DFT results

We ran PET-OMAD-S (machine-learned potential) on a Pb atom occupying a Tl lattice site in TlBiSSe [No. 160] (on 1 of 7 sublattice sites) and found that its substitution energy E_sub is 0.06 eV.
When a S atom occupying an O lattice site (site 1 of 4) in Nb2TiVO8 [No. 44] (on 1 of 24 sublattice sites) is calculated with r2SCAN+rVV10 (remark: doubtful: it includes the strain energy of another functional's geometry), the substitution energy E_sub is 4.17 eV.
When Ag substituting for In (site 2 of 3) in Pt3In2 [P63/mmc] (1 in 16) is calculated with DFT (r2SCAN), the substitution energy E_sub is 2.13 eV.
When a Si atom occupying a Ga lattice site (5-fold site) in SrPtGa3 [No. 15] (on 1 of 18 sublattice sites) is calculated with DFT-PBEsol, the substitution energy E_sub is -0.15 eV.
When N substituting for O (2-fold site) in PdHgRh2O6 [Cmmm] (1 in 18) is calculated with MACE-MPA-0 (machine-learned potential), the substitution energy E_sub is 3.24 eV.
We ran DFT (r2SCAN) on Al substituting for Ge (site 2 of 3) in Ge2Si [C2221] (1 in 32) and found that its substitution energy E_sub is 0.66 eV.
We ran r2SCAN-L on a Mg atom occupying a Pt lattice site in orthorhombic platinum silicide (on 1 of 16 sublattice sites) (remark: doubtful: it includes the strain energy of another functional's geometry) and found that its substitution energy E_sub is 1.51 eV.
We ran optB88-vdW on Ti substituting for Zr (site 1 of 2) in Zr3Ta4C7 [C2/m] (1 in 9) (remark: doubtful: it includes the strain energy of another functional's geometry) and found that its substitution energy E_sub is 0.30 eV.
We ran PET-OMat-S (machine-learned potential) on a Fe atom occupying a Cu lattice site in wurtz-stannite Cu2CdSiS4 (on 1 of 8 sublattice sites) and found that its substitution energy E_sub is 0.95 eV.
When Ir substituting for Cu in chalcopyrite CuBSe2 [I-42d] (1 in 8) is calculated with r2SCAN-L (remark: doubtful: it includes the strain energy of another functional's geometry), the substitution energy E_sub is 2.46 eV.
We ran hybrid DFT (HSE06) on a Si atom occupying a Sb lattice site (next to 4 Ga) in Ga3AlPSb3 [No. 38] (on 1 of 12 sublattice sites) (remark: doubtful: it includes the strain energy of another functional's geometry) and found that its substitution energy E_sub is 1.04 eV.
When a Mg atom occupying a Sc lattice site in scandium dioxide (ScO2) [No. 12] (on 1 of 8 sublattice sites) is calculated with WC (remark: doubtful: it includes the strain energy of another functional's geometry), the substitution energy E_sub is 4.43 eV.
When a Zn atom occupying a Cu lattice site (8-fold site) in YCu3Ga2 [No. 65] (on 1 of 18 sublattice sites) is calculated with OFR2 (remark: doubtful: it includes the strain energy of another functional's geometry), the substitution energy E_sub is -0.10 eV.
When Cd substituting for Mg in Mg2Rh [I4/mcm] (1 in 16) is calculated with DFT-PBEsol, the substitution energy E_sub is 0.26 eV.
We ran hybrid DFT (HSE06) on a Pb atom occupying a Sb lattice site (11-fold site) in Ti2Ru3Sb2 [No. 160] (on 1 of 14 sublattice sites) (remark: doubtful: it includes the strain energy of another functional's geometry) and found that its substitution energy E_sub is 1.79 eV.
We ran DFT (r2SCAN) on a S atom occupying an O lattice site (2-fold site) in IrCu2O5 [No. 15] (on 1 of 30 sublattice sites) and found that its substitution energy E_sub is 2.14 eV.
We ran r2SCAN+rVV10 on a Fe atom occupying a Mn lattice site in MnAg3Se4 [No. 121] (on 1 of 4 sublattice sites) (remark: doubtful: it includes the strain energy of another functional's geometry) and found that its substitution energy E_sub is 0.62 eV.
When a Ni atom occupying a Co lattice site in La3Co2Sn7 [No. 10] (on 1 of 4 sublattice sites) is calculated with vdW-DF-cx (remark: doubtful: it includes the strain energy of another functional's geometry), the substitution energy E_sub is -0.39 eV.
When a Cl atom occupying a N lattice site (site 1 of 2) in tetragonal Nb4N3 (on 1 of 15 sublattice sites) is calculated with DFT (r2SCAN), the substitution energy E_sub is 3.93 eV.
We ran DFT (r2SCAN) on a Re atom occupying a W lattice site (site 5 of 5) in W5MoIr5Cu [No. 6] (on 1 of 10 sublattice sites) and found that its substitution energy E_sub is -0.15 eV.
When a Cl atom occupying a S lattice site (site 4 of 8) in Ta2NbWS8 [No. 156] (on 1 of 32 sublattice sites) is calculated with r2SCAN+rVV10, the substitution energy E_sub is -0.81 eV.
When a Mo atom occupying a Nb lattice site in CrTi2NbN4 [No. 10] (on 1 of 4 sublattice sites) is calculated with DFT-PBEsol, the substitution energy E_sub is 1.38 eV.
When a Sb atom occupying a Te lattice site (site 1 of 3) in Zn7S4Te3 [No. 160] (on 1 of 9 sublattice sites) is calculated with DFT (r2SCAN), the substitution energy E_sub is 1.39 eV.
When an Al atom occupying an As lattice site in Y8ZnAs3Te4 [No. 166] (on 1 of 6 sublattice sites) is calculated with BEEF-vdW, the substitution energy E_sub is 3.01 eV.
We ran DFT (r2SCAN) on Se substituting for Sb in BaMg2Sb2 [C2/c] (1 in 16) (remark: doubtful: it includes the strain energy of another functional's geometry) and found that its substitution energy E_sub is -0.44 eV.
We ran hybrid DFT (HSE06) on Te substituting for Sb (site 2 of 4) in In3Ga2PSb4 [R3m] (1 in 16) (remark: doubtful: it includes the strain energy of another functional's geometry) and found that its substitution energy E_sub is 0.04 eV.
When an Al atom occupying a Ge lattice site (6-fold site) in BaGe7P12 [No. 148] (on 1 of 14 sublattice sites) is calculated with MACE-MPA-0 (machine-learned potential), the substitution energy E_sub is -0.90 eV.
When a Cd atom occupying a Ti lattice site in L12 TiPd3 [No. 221] (on 1 of 8 sublattice sites) is calculated with DFT-PBEsol, the substitution energy E_sub is 0.93 eV.
When an In atom occupying a Ge lattice site in La2Rh3Ge [No. 166] (on 1 of 4 sublattice sites) is calculated with DFT-PBEsol, the substitution energy E_sub is 0.96 eV.
We ran DFT-PBEsol on a Ba atom occupying a La lattice site in La2PdCu3As4 [No. 115] (on 1 of 8 sublattice sites) and found that its substitution energy E_sub is 0.84 eV.
We ran DFT (r2SCAN) on a Mo atom occupying a Ti lattice site in Ti3Se4 [No. 176] (on 1 of 12 sublattice sites) and found that its substitution energy E_sub is 2.08 eV.
When a S atom occupying a Se lattice site in MgCu2SnSe4 [No. 111] (on 1 of 16 sublattice sites) is calculated with DFT (LDA) (remark: doubtful: it includes the strain energy of another functional's geometry), the substitution energy E_sub is -0.42 eV.